DFT results

We ran EAM (force field) on Ni3Pt (R-3m) and found that its volume per atom is 11.8 A^3/atom.
When tistarite (Ti₂O₃) is calculated with GGA-PBE, the energy relative to the Pnma phase is -25.96 meV atom⁻¹.
When In₆P₅As (P3m1) is calculated with GGA-PBE, the electron effective mass is 0.04 m_0.
We ran GGA-PBE on BaAl₂ZrSe₆ (I4̄2m) and found that its calculated density is 5.256 g/cm3, its mean nearest-neighbor separation is 2.655 Å, its a-axis lattice constant is 6.792 Å, its unit cell dimension c is 10.36 Å and its average distance from the Se site to its first coordination shell is 2.605 Å.
When Ag3Cu3Bi2 (Pmm2) (+3% biaxial strain in the (001) plane) is calculated with GGA-PBEsol, the electronic DOS in a window of about ±0.2 eV centered on the Fermi energy is 0.388 states/eV per atom.
We ran GGA-PBEsol on NiAg2In (P3m1) (at 8 GPa) and found that its electronic DOS in a window of about ±0.2 eV centered on the Fermi energy is 0.509 states/eV per atom and its Fermi velocity averaged over the Fermi surface is 5.610 10⁵ m/s.
We ran LDA on TiMoSi₄ (Cmme) (remark: doubtful: it includes the strain energy of another functional's geometry) and found that its formation energy from the elements is -0.53 eV per atom.
We ran GW (G₀W₀@LDA) on w-BN and found that its calculated bandgap energy is 6.99 eV. When BN (hexagonal, P63/mmc) is measured, the band gap is 5.95 eV (single crystal, direct).